Task: estimate the ωB97M-V//r2SCAN+rVV10 result for the etch step *Ti + *OH + HCl(g) → *Ti-Cl + H2O(g) (HCl turning OH into H2O; once the site has reacted with 1 HCl) on bare anatase TiO2(001) surface (1.28 nm² cell) (remark: not checked against measurements; other bonds change too; the surface is metastable, as it has a lower form).
Answer: reaction energy (from the separated reactants to the adsorbed products, before desorption) -2.06 eV

Task: estimate the transition-state theory on r2SCAN+rVV10 result for a single Cl adatom on monolayer h-BN (remark: this method missed its lab check on barriers).
Answer: rate per path of hopping in the easiest direction (25 °C) 1.2e+08 s⁻¹, rate per path of hopping in the easiest direction (100 °C) 9.3e+08 s⁻¹, rate per path of hopping in the easiest direction (250 °C) 9.5e+09 s⁻¹ and rate per path of hopping in the easiest direction (400 °C) 3.4e+10 s⁻¹